Simulation summary

According to HSE03, Ni2Ge (space group No. 194) has a near-Fermi-level density of states (DOS, window half-width ≈ 0.4 eV) of 0.424 states/eV per atom.
At the optB86b-vdW level, InNb3 (space group No. 123) shows a near-Fermi-level density of states (DOS, window half-width ≈ 0.2 eV) of 0.656 states/eV per atom.
At the r2SCAN+D3(BJ) level, a neutral indium-site vacancy (V_In) (site 3 of 4) in GaIn4ScN6 (space group No. 8) (36-atom cell, chemical potentials of the pure elements) (remark: doubtful: it includes the strain energy of another functional's geometry) shows an E_f of 6.67 eV.
At the DFT (PBEsol) level, Zn4Sc5Mg(110) (space group No. 123) (9.3 Å thick film) shows a surface formation energy of 1.40 J/m2.